Calculated properties

| Crystal | Symmetry | Theory | Result |
|---|---|---|---|
| Ta3Ru4Ge | Pmmm | r2SCAN | interband ε2 (3 eV) 28; interband ε2 (5 eV) 16 |
| Ru(HF2)F3 | C2/c | r2SCAN+rVV10 | formation energy -1.85 eV per atom |
| perovskite LaPdO3 | - | r2SCAN | interband ε2 (0.5 eV) 8.4; interband ε2 (0.75 eV) 5.0; interband ε2 (1 eV) 3.6; interband ε2 (1.25 eV) 4.1; interband ε2 (1.5 eV) 8.4; interband ε2 (2 eV) 8.8 |
| Y4GaS2 | Cmcm | r2SCAN | formation energy -1.55 eV per atom |
| YInO3 | Pnma | r2SCAN | electron mass (along a) 0.38 m_e; electron mass (along c) 0.40 m_e; electron mass (along b) 0.42 m_e |
| La3CrSe6 | Pnnm | r2SCAN+rVV10 shifted to the HSE06 gap | refractive index at long wavelengths 3.01; electronic permittivity 9.05; refractive index at 589 nm 3.42; birefringence at long wavelengths 0.097; birefringence at 589 nm 0.068; onset of direct absorption at 1 per μm 1.29 eV |
| LiAgPd2F6 | R3 | r2SCAN | mean Bader charge (Li) 0.93 e; mean Bader charge (Ag) 0.78 e; mean Bader charge (Pd) 1.30 e; mean Bader charge (F) -0.72 e |
| FeInO | P4/mmm | r2SCAN+rVV10 | permittivity at 633 nm (ε1) -9.7; permittivity at 633 nm (ε2) 13 |
| LaIrSb | P-62m | r2SCAN | mean Bader charge (La) 1.48 e; mean Bader charge (Ir) -1.32 e; mean Bader charge (Sb) -0.16 e |
| NbCo2Zn | P4/mmm | r2SCAN | states at the Fermi level 0.49 per eV per atom |
| Y4Pd15Bi | P4/mmm | r2SCAN | volume 17.2 Å³ per atom |
| Mo3Se2S4 | P-6m2 | r2SCAN+SOC | valence spin splitting 180 meV; conduction spin splitting 3 meV |
| YAgZn17 | R3m | r2SCAN | interband ε2 (0.5 eV) 133; interband ε2 (0.75 eV) 115; interband ε2 (1 eV) 73; interband ε2 (1.25 eV) 46; interband ε2 (1.5 eV) 41; interband ε2 (2 eV) 31 |
| Pd6ZnSb | P4/mmm | r2SCAN | unscreened plasma energy of free electrons 3.87 eV; least unscreened plasma energy over polarisations 3.69 eV; plasmonic quality −ε1/ε2 at 633 nm 0.31; sunlight absorbed by an opaque piece 36 %; daylight through a 10 nm film 16 %; width of hyperbolic range 0.00 eV |
| LaYBi | I4/mmm | r2SCAN+rVV10 | mean Bader charge (La) 0.43 e; mean Bader charge (Y) 1.48 e; mean Bader charge (Bi) -1.91 e |
| CuAuSe2 | C2/m | HSE06 | theoretical band gap 0.00 eV |